Simulation summary

When the (100) surface of TaWN2 (space group Imm2) (5.8 Å film) is calculated with MACE-MPA-0 (machine-learned potential), the surface formation energy is 2.2 J/m2.
We ran GGA-PBE on the fcc Pt (001) surface (13.9 Å thick layer) and found that its surface formation energy is 1.9 J/m2. Experiment gives Pt (Fm-3m) a mean surface energy of 2.28 J/m² (solid at melting point).